Calculations on a Ga atom (with a share of the trapped electrons; neighbours O at 1.87, 1.91 and 1.98 Å; nearest metal In at 2.70 Å; 1.52 Å from the defect) at an O vacancy (charge 0; the missing O was bonded to 1 In, 1 Ga and 1 Zn; nearest metals Ga at 1.5 Å, In at 1.9 Å, Zn at 3.0 Å, Zn at 3.4 Å and Zn at 3.7 Å) in reduced-density amorphous InGaZnO4 (ρ = 5.24 g cm⁻³) with HSE06 on r²SCAN geometries (remark: such values missed their lab check; a learned potential made the glass) yield a quadrupole coupling C_Q of ⁷¹Ga of -27.5 MHz and a field-gradient asymmetry η of 0.56.